Simulation summary

Task: estimate the r²SCAN result for Co₅YZr₄ (P4/mmm).
Answer: m(Y) -0.19 Bohr magnetons

Q: What does r²SCAN give for AuCu₂Pd₉ (P4/mmm)?
A: The distance between the nearest palladium and copper atoms is 2.70 Å, the Pd–Pd nearest-neighbor distance is 2.70 Å and the distance between the nearest palladium and gold atoms is 2.75 Å.

Q: What does r²SCAN give for Ba₂Pd₂Sn (Fdd2)?
A: The formation energy from the elements is -0.76 eV/atom.

Task: estimate the r²SCAN+rVV10 result for Na4Sb3AsSe8 (R-3m).
Answer: formation energy from the elements -0.68 eV/atom

Q: What does r²SCAN give for AuCaCuGe₂ (I4̄m2)?
A: The formation energy from the elements is -0.43 eV/atom.

Q: What does r²SCAN give for kieserite-type ZnSeO₄·H₂O?
A: The 11 component of the elastic stiffness tensor in Voigt notation is 121 GPa, the 12 component of the elastic stiffness tensor in Voigt notation is 58.3 GPa, the 13 component of the elastic stiffness tensor in Voigt notation is 31.4 GPa, the 22 component of the elastic stiffness tensor in Voigt notation is 84.2 GPa, the 23 component of the elastic stiffness tensor in Voigt notation is 31.0 GPa and the 33 component of the elastic stiffness tensor in Voigt notation is 80.5 GPa.

Task: estimate the r²SCAN+rVV10 result for AgBa₂Pt₃Sb₄ (P4̄m2).
Answer: unscreened Drude ħω_p 3.93 eV, minimum unscreened plasma energy over polarizations 2.68 eV, lowest plasmon energy ħω_pl 12.36 eV, −ε1/ε2 at 633 nm 0.06, solar absorptance of an opaque sample 46 % and visible light transmission (VLT) through a 10 nm film 42 %

Q: What does r²SCAN+U give for F₆LiMgMo (P3̄1c)?
A: The Weiss temperature θW is -2.4 K.

Q: What does r²SCAN give for B₆CoLu₂ (Pbam)?
A: The 44 component of the elastic stiffness tensor in Voigt notation is 153 GPa, the 55 component of the elastic stiffness tensor in Voigt notation is 153 GPa and the 66 component of the elastic stiffness tensor in Voigt notation is 216 GPa.

Task: estimate the r²SCAN result for RhHf2N2 (I4/mmm).
Answer: L* 61, CIELAB a* 9, colour coordinate b* 6 and chroma in the CIE L*a*b* colour space 11

Task: estimate the r²SCAN+rVV10 shifted to the HSE06 gap result for Be(NO₃)₂·4H₂O (I4̄2d).
Answer: refractive index in the long-wavelength limit 1.51, ε∞ 2.27, RI at 589 nm 1.52, optical anisotropy Δn in the long-wavelength limit 0.199, Δn at 589 nm 0.212 and constringence 49

Task: estimate the HSE06 result for O₈Ra₂Rh₃ (P1̄).
Answer: theoretical Eg^dir 1.62 eV

Q: What does HSE06 give for RbCrP2Se4S3 (C2)?
A: The theoretical Eg^dir is 2.64 eV.

Q: What does r²SCAN give for MnPd₈Pt₂ (C2/m)?
A: The d ln M/d ln V is 1.19 and the bulk modulus B is 189 GPa.

Q: What does r²SCAN give for RbKNaF4 (Cmc21)?
A: The F–F nearest-neighbor distance is 1.99 Å, the distance between the nearest sodium and fluorine atoms is 2.21 Å, the distance between the nearest potassium and fluorine atoms is 2.59 Å and the distance between the nearest rubidium and fluorine atoms is 2.70 Å.

Q: What does r²SCAN+rVV10 shifted to the HSE06 gap give for NbPo₄Rb₃ (I4̄3m)?
A: The linear absorption coefficient (direct transitions, 589 nm) is 14 per μm and the ideal solar cell efficiency for a 0.5 μm thick absorber with direct absorption only is 32.2 %.

Task: estimate the r²SCAN+rVV10 result for Cu2SiTe3 (Cc).
Answer: B0 62 GPa

Task: estimate the r²SCAN result for Ba₅Sn₃ (I4/mcm).
Answer: theoretical energy band gap 0.00 eV

Task: estimate the r²SCAN+rVV10 result for C₁₅H₁₆INORu (P1̄).
Answer: theoretical Eg^dir 2.33 eV and theoretical band-gap energy (incl. SOC) 2.28 eV

Task: estimate the r²SCAN result for Au₃Mg₄Pt₂ (C2/m).
Answer: unscreened plasma frequency 6.18 eV, root-mean-square Fermi velocity 9.99 ×10⁵ m/s, ρ0 × λ 13.5 ×10⁻¹⁶ Ω m², ωp,min 5.78 eV, largest principal value of ωp 6.56 eV and best-axis ρλ 12.2 ×10⁻¹⁶ Ω m²

Task: estimate the r²SCAN result for CsFeHfS₃ (P1̄).
Answer: mean energy of the filled sulfur 3p states measured from the valence band edge -3.95 eV

Task: estimate the r²SCAN shifted to the HSE06 gap result for CuPdScO4 (Imma).
Answer: theoretical absorption edge offset above Eg 0.21 eV, direct optical absorption onset E_onset at 10 μm⁻¹ 1.38 eV, linear absorption coefficient (direct transitions, 589 nm) 66 per μm and ideal solar cell efficiency for a 0.5 μm thick absorber with direct absorption only 23.8 %

Task: estimate the r²SCAN result for FeHf₃Sc₃Te₂ (Amm2).
Answer: formation energy from the elements -0.58 eV/atom

Task: estimate the r²SCAN+rVV10 result for CsHgI₆Sc (C2).
Answer: formation energy from the elements -1.09 eV/atom

Task: estimate the r²SCAN result for CuMg₁₁Sr (C2/m).
Answer: distance between the nearest magnesium and copper atoms 2.81 Å, Mg–Mg nearest-neighbor distance 2.87 Å and distance between the nearest strontium and magnesium atoms 3.62 Å

Q: What does r²SCAN give for AgGa₄Mg₅ (P4/mmm)?
A: The DOS(EF) is 0.31 per eV per atom.

Q: What does r²SCAN+rVV10 give for C12H10O4S2 (P-1)?
A: The average net Bader charge per C atom is 0.28 e, the average net Bader charge per H atom is 0.08 e, the average net Bader charge per O atom is -1.19 e and the average net Bader charge per S atom is 0.28 e.

Task: estimate the r²SCAN result for C₂SiV₄ (Cmcm).
Answer: L* 78, CIELAB a* 1, colour coordinate b* 7 and chroma in the CIE L*a*b* colour space 7

Task: estimate the r²SCAN result for Ca₄Ga₂In (R3̄m).
Answer: hyperbolic bandwidth 0.00 eV and mean imaginary dielectric constant ε₂ due to interband transitions at wavelengths of 800 to 2500 nm 34

Q: What does r²SCAN give for Ba2Ni3As4 (Fmmm)?
A: The interband contribution to ε2 at 3 eV is 11 and the interband contribution to ε2 at 5 eV is 8.6.

Task: estimate the r²SCAN+U result for Cl₅LiPuRb (C2/c).
Answer: formation energy from the elements -2.30 eV/atom

Q: What does r²SCAN+rVV10 give for Cd3PCl3 (P-3m1)?
A: The average net Bader charge per Cd atom is 0.91 e, the average net Bader charge per P atom is -0.74 e and the average net Bader charge per Cl atom is -0.67 e.